First-principles data

formula  symmetry  system  functional  remark  N(E) within ~0.2 eV of EF [states/eV per atom]  DOS spin polarization near EF [%]  largest atomic spin magnetic moment [μB]
Zr₂VFe₃  R3̄m, #166  under 12 GPa  LDA  doubtful: the result may owe much to the strain of another method's geometry  1.126  -20.26  1.031